DFT-r2SCAN predicts that V$_{4}$Nb (R$\bar{3}$m, rhombohedral) has a density of 6.921 g/cm³, a mean distance to the nearest neighbour of 2.587 Å, a lattice constant a of 4.293 Å, a lattice constant c of 13.38 Å and a mean distance from the Nb site to its 8 nearest neighbours of 2.666 Å.

DFT-HSE06 gives InGa$_{5}$Al$_{2}$O$_{12}$ (P1, triclinic) a density of 5.897 g/cm³, a mean distance to the nearest neighbour of 1.904 Å, a lattice constant a of 5.771 Å, a lattice constant b of 5.826 Å, a lattice constant c of 5.945 Å and a mean distance from In to its 6 nearest neighbours of 2.145 Å.

DFT-r2SCAN predicts that BaSrHgSb$_{2}$ (Cmc2$_{1}$, orthorhombic) has a density of 6.250 g/cm³, a mean distance to the nearest neighbour of 3.113 Å, a lattice constant a of 4.838 Å, a lattice constant b of 18.65 Å, a lattice constant c of 7.878 Å and a mean distance from the Sb site to its first shell of neighbours of 3.248 Å.

DFT-r2SCAN predicts that hexagonal close-packed nickel has a density of 9.249 g/cm³, a mean distance to the nearest neighbour of 2.443 Å, a lattice constant a of 2.443 Å, a lattice constant c of 4.077 Å and a mean distance from the Ni site to its 12 nearest neighbours of 2.461 Å. In the lab, it shows a = 2.495, c = 4.088 Å (α, hcp, 298 K). In the lab, Ni (Fm-3m) shows a density of 8.9 g/cm³ (fibre).

DFT-PBEsol predicts that Sc$_{4}$Zr$_{2}$Bi$_{2}$ON (I4/mmm, tetragonal) has a density of 7.555 g/cm³, a mean distance to the nearest neighbour of 2.382 Å, a lattice constant a of 6.161 Å, a lattice constant c of 9.383 Å and a mean distance from the Bi site to its 12 nearest neighbours of 3.161 Å.

DFT-r2SCAN gives Zr$_{4}$RuCu (Cmmm, orthorhombic) a density of 7.640 g/cm³, a mean distance to the nearest neighbour of 2.832 Å, a lattice constant a of 4.627 Å, a lattice constant b of 10.76 Å, a lattice constant c of 4.622 Å and a mean distance from the Ru site to its 8 nearest neighbours of 2.834 Å.

DFT-r2SCAN gives BaYZn$_{3}$Ag (Cc, monoclinic) a density of 6.051 g/cm³, a mean distance to the nearest neighbour of 2.766 Å, a lattice constant a of 9.411 Å, a lattice constant b of 8.216 Å, a lattice constant c of 8.424 Å and a β of the conventional cell of 116.7 °.

DFT-r2SCAN predicts that Ag2SO2 (Fdd2) has a density of 6.291 g/cm³, a mean distance to the nearest neighbour of 2.083 Å, a lattice constant a of 10.78 Å, a lattice constant b of 12.85 Å, a lattice constant c of 4.264 Å and a mean distance from O to its 2 nearest neighbours of 2.071 Å.

DFT-r2SCAN gives IrCuSn$_{4}$ (P4/mmm, tetragonal) a density of 9.335 g/cm³, a mean distance to the nearest neighbour of 2.764 Å, a lattice constant a of 4.551 Å, a lattice constant c of 6.274 Å and a mean distance from the Cu site to its 8 nearest neighbours of 2.763 Å.

DFT-r2SCAN predicts that ZrFeRhGa (F$\bar{4}$3m, cubic) (under biaxial strain of +1.5% in the (001) plane) has a density of 8.956 g/cm³, a mean distance to the nearest neighbour of 2.680 Å, a shortest distance from Zr to its first shell of neighbours of 2.680 Å, a longest distance from Zr to its first shell of neighbours of 2.680 Å and a strain normal to the (001) plane of -1.152 %.

DFT-r2SCAN predicts that Lu$_{2}$Al$_{2}$GaN$_{5}$ (R$\bar{3}$m, rhombohedral) has a density of 8.575 g/cm³, a mean distance to the nearest neighbour of 2.161 Å, a lattice constant a of 3.115 Å, a lattice constant c of 37.58 Å and a mean distance from the Al site to its 6 nearest neighbours of 2.127 Å.

r2SCAN+D3(BJ) predicts that Zr$_{2}$S$_{2}$SeTe (Cm, monoclinic) has a density of 4.940 g/cm³, a mean distance to the nearest neighbour of 2.641 Å and a mean distance from Zr to its 6 nearest neighbours of 2.698 Å.